1. clean RuAl(110), surface Ru atom (bonded to H, 6 Al and 4 Ru, and to C and Ga of the adsorbate; 0.2 Å above the adsorbate-free surface's top heavy atom) beside intact adsorbed GaEt3, surface coverage 1.00 nm⁻²: r2SCAN+rVV10 (remark: partly dissociated, with a bond stretched by over 18%; at best metastable, as a reacted form is lower) d(Ru–Ga_ads) 2.67 Å